When Al6Sb5As [P-62m] is calculated with HSE06 (remark: doubtful: it includes the strain energy of another functional's geometry), the formation enthalpy is -0.06 eV/atom.

When a 2D form of Mo₂TaS₆ [Cm] (layer count 1) is calculated with vdW-DF-cx (remark: doubtful: it includes the strain energy of another functional's geometry), the formation enthalpy is -1.11 eV/atom.

When ReW₄S₉Te [Cm] is calculated with MACE-MPA-0 (machine-learned potential) (remark: doubtful: it includes the strain energy of another functional's geometry), the formation enthalpy is -0.65 eV/atom.

When FeLa₂MgSeS₅ [P1] is calculated with PBEsol, the formation enthalpy is -1.38 eV/atom.

We ran r²SCAN on GaPdO₂ [R3̄m] and found that its formation enthalpy is -1.43 eV/atom.

When SnIn₃Al₄Cu₄Sc₄ [Immm] is calculated with r²SCAN, the formation enthalpy is -0.33 eV/atom.

When PtTi₂Ge₂ [P4/mbm] is calculated with PET-MAD-S 1.6 (machine-learned potential), the formation enthalpy is -0.70 eV/atom.

We ran LDA on ZnNiIrTa [I4̄m2] (remark: doubtful: it includes the strain energy of another functional's geometry) and found that its formation enthalpy is -0.42 eV/atom.

When GaAuHf₄N₂ [P6̄m2] is calculated with PBEsol, the formation enthalpy is -1.20 eV/atom.

We ran rVV10 on ordered PbSnSe₁.₅Te₀.₅ [Amm2] and found that its formation enthalpy is -0.45 eV/atom.

We ran PBEsol on orthorhombic perovskite magnesium metatitanate [Pnma] and found that its formation enthalpy is -2.97 eV/atom. In experiments on MgTiO3 (geikielite, R-3), the formation enthalpy is -1572.6 kJ/mol (298.15 K).

When a sheet of AlB3N2P2 [Cm] (1 layer) is calculated with rev-vdW-DF2, the formation enthalpy is -0.32 eV/atom.